DFT results

crystal; space group; system; method; remark; result
Nb3Ru6AlAg2; Immm; -; r2SCAN; -; "density 10.35 g/cm³; mean distance to the nearest neighbour 2.630 Å; lattice constant a 4.384 Å; lattice constant b 6.256 Å; lattice constant c 13.19 Å; mean distance from the Ag site to its 8 nearest neighbours 2.746 Å"
CFN; I4mm; -; r²SCAN+D3(BJ); doubtful; hole mass (harmonic mean over directions) 4.008 m_e
CH4N2S (thiourea); P21/c, monoclinic; -; vdW-DF-C09; -; mean electron mass 1.20 electron masses
CrAg3; Pm-3m, cubic; -; PBEsol; -; energy of formation 0.32 eV per atom
Y3RuZn3Ge2; P-62m, hexagonal; -; PBEsol; -; "elastic constant C33 149.4 GPa; elastic constant C44 74.30 GPa; Poisson's ratio (Hill average) 0.269; longitudinal speed of sound in a polycrystal 4.838 km/s; transverse speed of sound in a polycrystal 2.721 km/s; elastic Debye temperature 338.8 K"
L12 ScIr3; -; P = 2 GPa; BEEF-vdW; -; "elastic constant C44 169.8 GPa; Poisson's ratio (Hill average) 0.298; longitudinal speed of sound in a polycrystal 4.852 km/s; transverse speed of sound in a polycrystal 2.604 km/s; elastic Debye temperature 348.4 K"
Li2PbO3 (lithium metaplumbate); Cmc21, orthorhombic; -; MACE-MPA-0 (machine-learned potential); without LO-TO splitting; top optical phonon 585 cm⁻¹
MoInO4; P-3m1, trigonal; -; vdW-DF; -; hole mass (harmonic mean over directions) 2.540 m_e
IrPd; I41/amd, tetragonal; -; PBEsol; -; elastic Debye temperature 379.4 K
SnGeSi7C3; Cm; -3% biaxial strain in the (001) plane; r2SCAN; -; "density of states within about 0.4 eV of the Fermi level 0.155 states/eV per atom; energy relative to the unstrained cell 20.20 meV/atom; mean in-plane stress, positive in tension -7.064 GPa"
Sc4GaC2Bi; P-6m2, hexagonal; -; HSE06; -; volume 18.0 Å³ per atom
Pd8Mn; I4/mmm, tetragonal; -; r2SCAN; -; "density of states within about 0.2 eV of the Fermi level 0.857 states/eV per atom; spin polarisation near the Fermi level -30.22 %; shear modulus (Hill average) 62.70 GPa; Young's modulus (Hill average) 167.9 GPa; elastic constant C11 278.7 GPa; elastic constant C12 95.09 GPa"